Calculated properties

When tetragonal HgMg2O3 (space group P4/nmm) is calculated with TASK, the density of states within about 0.4 eV of the Fermi level is 0.057 states/eV per atom.